crystal; system; method; remark; result
Si dangling bond with two Si and one O back bonds near the interface of Si(001) with a HfO2/SiO2 stack; 0.6 Å into the Si from interface 1, the upper (001) face of Si against SiO2, total charge 0, reaction: Si-H + NH3 → Si-NH2 + H2; RPBE + transition-state theory with a kT/h prefactor; "one path at one site in one model; an end point may not be fully relaxed; not checked against measurements"; "log10 of the zero-point-energy-corrected forward reaction frequency in Hz (s⁻¹) at 125 °C -0.2; log10 of the zero-point-energy-corrected forward reaction frequency in Hz (s⁻¹) at 400 °C 5.4; decadic logarithm of the ZPVE-corrected rate constant of the reverse reaction in s⁻¹ at 125 °C -2.9; decadic logarithm of the ZPVE-corrected rate constant of the reverse reaction in s⁻¹ at 400 °C 3.8"
Si dangling bond with two C back-bonds and one N back-bond near the nitridated SiO2/4H-SiC(11-20) interface; 0.6 Å into the 4H-SiC from interface 1, total charge 0, reaction: Si• + H2O → Si-OH + H; RPBE + transition-state theory with a kT/h prefactor; "one path at one site in one model; an end point may not be fully relaxed; more than one step, with one saddle converged; not checked against measurements"; "log10 of the zero-point-energy-corrected forward reaction frequency in Hz (s⁻¹) at 125 °C 4.1; log10 of the zero-point-energy-corrected forward reaction frequency in Hz (s⁻¹) at 400 °C 7.9"
normal O site near the interface of an amorphous HfO2 film on amorphous InGa3Zn2O8; 0.9 Å into the amorphous HfO2 from interface 2, total charge +1, reaction: O-H → H on another O, sought towards the channel's middle; HSE06 + transition-state theory with a kT/h prefactor; "one path at one site in one model; the reactants have a lower arrangement; not checked against measurements"; "log10 of the zero-point-energy-corrected forward reaction frequency in Hz (s⁻¹) at 125 °C 8.1; log10 of the zero-point-energy-corrected forward reaction frequency in Hz (s⁻¹) at 400 °C 10.3"
a regular Si-Si bond near the interface of SiO2 on Si(001) (model 3); 1.6 Å into the Si from interface 1, total charge +1, reaction: Si-H-Si → Si-Si + H on a nearby anion; r2SCAN + transition-state theory with a kT/h prefactor; "one path at one site in one model; not checked against measurements"; "log10 of the zero-point-energy-corrected forward reaction frequency in Hz (s⁻¹) at 125 °C -4.0; log10 of the zero-point-energy-corrected forward reaction frequency in Hz (s⁻¹) at 400 °C 3.1"
O-vacancy defect near the interface of an amorphous SiO2 film on amorphous InGaZnO4 (model #2); 1.8 Å into the amorphous SiO2 from interface 2, total charge +1, reaction: H in the O vacancy → the vacancy + H on a nearby anion; HSE06 + transition-state theory with a kT/h prefactor; "one path at one site in one model; not checked against measurements"; "log10 of the zero-point-energy-corrected forward reaction frequency in Hz (s⁻¹) at 125 °C -13.8; log10 of the zero-point-energy-corrected forward reaction frequency in Hz (s⁻¹) at 400 °C -2.6; decadic logarithm of the ZPVE-corrected rate constant of the reverse reaction in s⁻¹ at 125 °C 10.4; decadic logarithm of the ZPVE-corrected rate constant of the reverse reaction in s⁻¹ at 400 °C 11.6"
N dangling bond (backed by three Ga) near the interface of Si3N4 on the polar faces of GaN; 0.8 Å into the GaN from interface 2, the N face, (000-1), of GaN against Si3N4, total charge 0, reaction: N-H + H′2 → N-H′ + HH′; r2SCAN+rVV10 + transition-state theory with a kT/h prefactor; "one path at one site in one model; more than one step, with one saddle converged; not checked against measurements"; "log10 of the zero-point-energy-corrected forward reaction frequency in Hz (s⁻¹) at 125 °C -7.1; log10 of the zero-point-energy-corrected forward reaction frequency in Hz (s⁻¹) at 400 °C 1.3; decadic logarithm of the ZPVE-corrected rate constant of the reverse reaction in s⁻¹ at 125 °C -7.1; decadic logarithm of the ZPVE-corrected rate constant of the reverse reaction in s⁻¹ at 400 °C 1.3"
Si dangling bond back-bonded to two O atoms and one Si atom near the SiO2/Si0.75Ge0.25(110) interface (Si0.75Ge0.25 strained to Si); 1.4 Å into the amorphous SiO2 from interface 1, total charge 0, reaction: Si-H → bare Si + H in a nearby bond; r2SCAN + transition-state theory with a kT/h prefactor; "one path at one site in one model; the bonds that change differ from those named; a lower spin state wasn't relaxed; the same calculation in HSE06 missed its lab check"; "log10 of the zero-point-energy-corrected forward reaction frequency in Hz (s⁻¹) at 125 °C -23.9; log10 of the zero-point-energy-corrected forward reaction frequency in Hz (s⁻¹) at 400 °C -8.6; decadic logarithm of the ZPVE-corrected rate constant of the reverse reaction in s⁻¹ at 125 °C 8.2; decadic logarithm of the ZPVE-corrected rate constant of the reverse reaction in s⁻¹ at 400 °C 10.3"
threefold-coordinated Ge atom with one dangling bond and three Ge neighbours, near the interface between SiO2 and Ge(001); 0.7 Å into the Ge from interface 1, total charge 0, reaction: Ge• + HF → Ge-F + H; HSE06 + transition-state theory with a kT/h prefactor; "one path at one site in one model; the released atom ends up bonded, not free; an end point may not be fully relaxed; not checked against measurements"; "log10 of the zero-point-energy-corrected forward reaction frequency in Hz (s⁻¹) at 125 °C -8.1; log10 of the zero-point-energy-corrected forward reaction frequency in Hz (s⁻¹) at 400 °C 0.7; decadic logarithm of the ZPVE-corrected rate constant of the reverse reaction in s⁻¹ at 125 °C -0.8; decadic logarithm of the ZPVE-corrected rate constant of the reverse reaction in s⁻¹ at 400 °C 5.1"